Simulation summary

Q: What does r²SCAN give for a C vacancy with 4 N in place of 4 Si beside it near the interface of SiO2 on the polar faces of 4H-SiC (3.8 Å into the 4H-SiC from interface 1, the Si face, (0001), of 4H-SiC against SiO2) (remark: one site in one model; includes a wider rearrangement of the stack; not checked against measurements)?
A: The passivation reaction energy (negative if exothermic) exchanging atoms with N2 molecules and Si (Fermi level at mid-gap of 4H-SiC) is 7.48 eV.